[rev-vdW-DF2] acac/Rh(100), 1.82 nm² cell, acac: acetylacetonate: work function of the adsorbate-covered surface at 3.9 per nm² = 3.90 eV, average Bader charge per adsorbate at a coverage of 3.9 nm⁻² = -0.58 e, work function of the adsorbate-covered surface at 4.4 per nm² = 4.55 eV, average Bader charge per adsorbate at a coverage of 4.4 nm⁻² = -0.53 e, work function of the adsorbate-covered surface at 5.0 per nm² = 4.65 eV, average Bader charge per adsorbate at a coverage of 5.0 nm⁻² = -0.49 e
[rev-vdW-DF2//r2SCAN+rVV10] C54-TiSi2(001), restructured from the clean surface, after adsorbing 3.8 Br per nm², A = 1.57 nm² per surface cell (remark: a rebuilt layer, which a real surface needn't reach): work function = 5.22 eV, Δφ vs. the unmodified surface = 0.64 eV
[r2SCAN] Ni2Al3 in P-3m1, unsupported (10-10) film with a thickness of 0.76 nm, made, 7 atomic planes thick, aluminum outermost on each side (remark: this method missed its lab check on elements' work functions): work function = 4.05 eV
[rev-vdW-DF2] adlayer of Me-amd on Al/Cu-terminated θ-CuAl2(101), 1.41 nm² cell, Me-amd: N,N'-dimethylacetamidinate: work function of the adsorbate-covered surface at 0.7 per nm² = 3.64 eV, average Bader charge per adsorbate at a coverage of 0.7 nm⁻² = -0.94 e, work function of the adsorbate-covered surface at 1.4 per nm² = 3.03 eV, average Bader charge per adsorbate at a coverage of 1.4 nm⁻² = -0.97 e, work function of the adsorbate-covered surface at 4.3 per nm² = 1.81 eV, average Bader charge per adsorbate at a coverage of 4.3 nm⁻² = -0.99 e
[r2SCAN] triniobium aluminide in Pm-3n, freestanding 0.86-nm-diameter nanowire oriented along the [110] direction, modeled as a periodic Al6Nb18 cell of 24 atoms (remark: this method missed its lab check on elements' work functions; magnetic here, unlike the bulk, perhaps spuriously): work function = 3.41 eV
[r2SCAN+rVV10] initially unpassivated iridium (111) surface with oxygen adsorbed to an areal density of 11.8 atoms/nm², A = 0.76 nm² per surface cell (remark: a rebuilt layer, which a real surface needn't reach; this method missed its lab check on level shifts): work function = 6.49 eV, Δφ vs. the unmodified surface = 0.84 eV
[r2SCAN+rVV10] initially unpassivated silver (111) surface with fluorine adsorbed to an areal density of 10.4 atoms/nm², A = 0.86 nm² per surface cell (remark: a rebuilt layer, which a real surface needn't reach; this method missed its lab check on level shifts): work function = 6.29 eV, Δφ vs. the unmodified surface = 1.79 eV
[rev-vdW-DF2] adlayer of Me-amd on Al/Cu-terminated η2-CuAl(001) (axes b < c < a), 1.23 nm² cell, Me-amd: N,N'-dimethylacetamidinate: work function of the adsorbate-covered surface at 3.2 per nm² = 2.00 eV, average Bader charge per adsorbate at a coverage of 3.2 nm⁻² = -0.99 e, work function of the adsorbate-covered surface at 4.1 per nm² = 2.23 eV, average Bader charge per adsorbate at a coverage of 4.1 nm⁻² = -0.95 e
[r2SCAN+rVV10] initially bare ZrN(100), after adsorbing 9.5 S per nm², 0.84 nm² cell (remark: a rebuilt layer, which a real surface needn't reach; the slab may be too thin): work function = 6.33 eV, Δφ vs. the unmodified surface = 4.04 eV
[RPBE//r2SCAN+rVV10] F-covered HfN(100) at a coverage of 7.4 F atoms/nm², starting from the clean surface, A = 0.81 nm² per surface cell (remark: r2SCAN+rVV10's magnetism here may be an artefact): work function = 5.84 eV, Δφ vs. the unmodified surface = 3.62 eV
[rev-vdW-DF2//r2SCAN+rVV10] initially bare Au(111), after adsorbing 6.9 Cl per nm², 0.87 nm² cell (remark: a rebuilt layer, which a real surface needn't reach; r2SCAN+rVV10 missed its lab check on level shifts): work function = 6.20 eV, Δφ vs. the unmodified surface = 0.75 eV
[r2SCAN] Ru2Al3 in I4/mmm, unsupported (110) film with a thickness of 0.65 nm, made, 3-layer slab (remark: this method missed its lab check on elements' work functions): work function = 4.57 eV